DFT results

Sr2Pd3InGe4 (P-4m2) by DFT-HSE06 => DOS within ~0.4 eV of E_F 0.351 states/eV per atom
Na2SrO2 (P-3m1), (11-20) surface, 5.6 Å film by MACE-MPA-0+D3(BJ) (machine-learned potential) => surface formation energy 1.10 J/m^2
Zr4GaC2 (Cmcm), Ta_Zr (4-fold site), 1 in 24 by MS-PBEl => DOS within ~0.4 eV of E_F 0.482 states/eV per atom
LaPtAuAl2 (P4/nmm) by DFT-PBEsol => elastic constant C33 161.1 GPa, elastic constant C44 39.63 GPa, Voigt-Reuss-Hill Poisson ratio ν_VRH 0.391, longitudinal sound velocity v_l (polycrystalline) 3.945 km s⁻¹, transverse elastic wave velocity in the polycrystal 1.672 km s⁻¹, Θ_D (elastic) 208.1 K
Hf2AlSi2 (Immm), (100) surface, 9.6 Å film by DFT-HSE06 (remark: doubtful: it includes the strain energy of another functional's geometry) => surface formation energy 1.83 J/m^2
ordered Cs0.5Rb0.5LiSe (P4mm), neutral V_Cs, 48-atom cell, from the pure elements by DFT-r2SCAN => E_form 2.88 eV
Ti2Pt, (100) film, about 8 Å thick, with Rh for the outermost Pt by DFT-PBEsol => E_vac − E_F 3.70 eV
Co2Al5 (P6_3/mmc), Ru_Co (12-fold site), 1 in 8 by DFT-PBEsol => substitution energy -0.25 eV
tricalcium silicate (Ca3SiO5) (P6_3mc), Cl_O (site 3 of 3), 1 in 20 by DFT-r2SCAN => substitution energy 5.12 eV
BaZnSe2 (P4_2/m) by MACE-MPA-0 (machine-learned potential) => incompressibility 24 GPa
ordered In0.25Ga0.75Se0.75S0.25, neutral V_Se (next to 1 Ga and 2 In) in a sheet, 32-atom cell by DFT-r2SCAN => thickness t measured between outermost atomic centres 5.231 angstrom, mean outward relaxation of the nearest neighbours around the defect -0.273 angstrom, maximum atomic displacement in the host lattice 0.407 angstrom
layered perovskite distrontium ruthenate (I4/mmm), H_O (next to 1 Ru), 1 in 20 by SG4 (remark: doubtful: the average over energy may be far from the value at the Fermi level itself, and can even change the other way) => DOS within ~0.4 eV of E_F 0.474 states/eV per atom
Nb11W5 (Pm-3m), neutral C_i, 32-atom cell, W-rich by PET-OMAD-S (machine-learned potential) => E_form -0.33 eV
Hf4Zn2In5 (P2/m) by DFT-HSE06 => calculated E_g 0.00 eV
Zr2WTi2C5 (R-3m), Si_C (next to 6 Ti), 1 in 20 by DFT-r2SCAN => lattice parameter a 3.199 angstrom, unit cell dimension c 39.13 angstrom, average distance from the dopant site to its 6 nearest neighbors 2.365 angstrom, volume change per atom 2.451 %
ordered Ti5Si0.5Ge0.5 (C2/m) by DFT-PBEsol => DOS within ~0.4 eV of E_F 1.294 states/eV per atom, ΔH_mix relative to Ti5Si (Cmmm) and Ti5Ge (Cmmm) 1.423 meV per atom